Calculated properties

metacinnabar (HgS) by r2SCAN+rVV10 -> density ρ 7.54 g/cm³, energy above the convex hull of competing phases 42 meV per atom, E_coh 2.11 eV per atom [observed: density = 7.73 g/cm³ (cubic, black, 293 K), cohesive energy = 95 kcal/mol (four-coordinate structure)]
Li2MgHfS4 (No. 119) by r²SCAN -> density ρ 4.08 g/cm³, E_coh 4.55 eV per atom
EuMnO2 (No. 123) by r²SCAN -> density ρ 7.54 g/cm³, energy above the convex hull of competing phases 13 meV per atom, E_coh 5.30 eV per atom, density of states at the Fermi energy 1.06 per eV per atom
CdPo (No. 216) by r2SCAN+rVV10 -> density ρ 7.08 g/cm³, energy above the convex hull of competing phases -179 meV per atom, E_coh 2.19 eV per atom, density of states at the Fermi energy 0.00 per eV per atom [observed: density = 7.2 g/cm³ (sphalerite)]